formula & space group & system & theory & remark & result \\
\hline
a-InGaZnO$_{4}$ with 6.9 OH/nm² & - & reaction O-Si(OEt)3* + H2O → O-Si(OH)(OEt)2* + EtOH (co-reactant's ligand exchange; following O-H* + Si(OEt)4 → O-Si(OEt)3* + EtOH; the grafted Si is bonded to one O of the surface), cell cross-section 1.16 nm² parallel to the surface & HSE06-D3(BJ)//r²SCAN+rVV10 & r2SCAN+rVV10 missed its lab check on barriers; one patch of a glass that a learned potential made; the barrier may be largely the molecule's release from another site & activation barrier from the adsorbed state 1.35 eV; ΔE$_{TS}$ with reactants at infinite separation as reference 0.47 eV; backward barrier from the adsorbed products 0.98 eV \\
α-quartz SiO$_{2}$ & P3$_{2}$21 & substitutional Ir impurity at the Si site (Ir$_{Si}$), charge +2, spin 1/2, about C2 symmetry, nucleus: Si with 4 O at 1.58 to 1.74 Å, 3.23 Å from the atom with the most spin, mean of 2 alike & r²SCAN on HSE06 geometries & - & ∫(ρ↑ − ρ↓) dV over the atom's Voronoi cell 0.000 electrons \\
hydroxylated monoclinic HfO$_{2}$($\bar{1}$11) with terminal and bridging OH densities of 2.3 and 2.3 nm⁻² respectively & - & band of the bend of OH bonded to Hf (one mode per cell) at the reacting site before the step OH* + CF3COOH → O2CCF3* + H2O, cell covering 1.3 square nanometres & rev-vdW-DF2 & not checked against measurements & IR intensity per cell with the field normal to the surface 23 km/mol \\